{"compound": "Cs2GeSeTe (010)", "space_group": "No. 11", "system": "6.6 Å thin film", "method": "HSE06 hybrid DFT", "remark": "doubtful: it includes the strain energy of another functional's geometry", "surface energy [J/m2]": 0.12}
{"compound": "Rb5AgAs2", "space_group": "R-3m", "system": "Sn substituting for As, 1 in 8", "method": "GGA-PBEsol", "substitution energy [eV]": 1.18}
{"compound": "AgBCdHgSe4", "space_group": "No. 82", "method": "DFT-LDA", "volume [Å³/atom]": 22.6}
{"compound": "Al5Ir4Pt (110)", "space_group": "No. 123", "system": "4.1 Å thin film", "method": "GGA-PBEsol", "surface energy [J/m2]": 2.36}
{"compound": "Cs2O6PdTe", "space_group": "No. 164", "system": "neutral Kr in an interstitial position (Kr(i)), supercell size: 30 atoms", "method": "r2SCAN meta-GGA", "largest shift of a host atom [Å]": 0.784}
{"compound": "MgBiO3", "space_group": "R-3", "system": "(11-20) surface, 11.1 Å film", "method": "HSE06 hybrid DFT", "theoretical band gap [eV]": 2.35}
{"compound": "GaMnRh2 (110)", "space_group": "No. 225", "system": "4.2 Å thin film", "method": "GGA-PBEsol", "remark": "doubtful", "density of states within about 0.2 eV of the Fermi level [states/eV per atom]": 1.040}
{"compound": "RuNiCu2", "space_group": "R3m", "system": "(11-20) surface, 6.4 Å film", "method": "HSE06 hybrid DFT", "remark": "doubtful: the cells may be in different spin or electronic states, so their differences needn't come from the stated change", "work function [eV]": 4.36}